Calculated properties

At the TASK level, WAl8 (I4/mmm) shows a DOS within ~0.2 eV of E_F of 0.425 states/eV per atom.